Calculated properties

## MnCo3Si4 in R3
r2SCAN with spin–orbit coupling results
MAE density: -0.081 MJ/m³
magnetocrystalline anisotropy energy: -0.011 meV per magnetic atom

## C6H16Cl4MnN2 in P21/m
r2SCAN with spin–orbit coupling results
MAE density: 0.0070 MJ/m³
magnetocrystalline anisotropy energy: 0.013 meV per magnetic atom

## ZrCo12B6 in R-3m
r2SCAN with spin–orbit coupling results
MAE density: -0.33 MJ/m³
magnetocrystalline anisotropy energy: -0.062 meV per magnetic atom

## MnAu2Zn8 in Immm
r2SCAN with spin–orbit coupling results
MAE density: 0.57 MJ/m³
magnetocrystalline anisotropy energy: 0.60 meV per magnetic atom
μ₀H_a: 6.3 T

## MnSn2 in I4/mcm
r2SCAN with spin–orbit coupling results
MAE density: -1.06 MJ/m³
magnetocrystalline anisotropy energy: -0.42 meV per magnetic atom

## Hf2Fe3Ir in R-3m
r2SCAN with spin–orbit coupling results
MAE density: -0.78 MJ/m³
magnetocrystalline anisotropy energy: -0.15 meV per magnetic atom

## Na3MnAs2 in Ibam
r2SCAN with spin–orbit coupling results
MAE density: 1.03 MJ/m³
magnetocrystalline anisotropy energy: 0.92 meV per magnetic atom
μ₀H_a: 8.0 T
dimensionless magnetic hardness (κ): 3.50
theoretical limit of the magnetic energy product (BH)_max: 21 kJ/m³

## CrRh3 in P63/mmc
r2SCAN with spin–orbit coupling results
MAE density: 0.32 MJ/m³
magnetocrystalline anisotropy energy: 0.11 meV per magnetic atom